Simulation summary

[r²SCAN on HSE06 geometries] m-hafnium dioxide, hafnium-site aluminum adjacent to hafnium-site indium (Al(Hf)–In(Hf)), charge -1, spin 1/2, about C1 symmetry, nucleus: O with 1 Al at 1.87 Å and 1 Hf at 2.13 Å, with the most spin (remark: this charge is never the stable one; in a test radical the isotropic part was over 25% off the all-electron value): ¹⁷O isotropic hyperfine coupling constant = -85.1 MHz, anisotropic part b of the ¹⁷O hyperfine interaction (A∥ = a_iso + 2b) = -88.9 MHz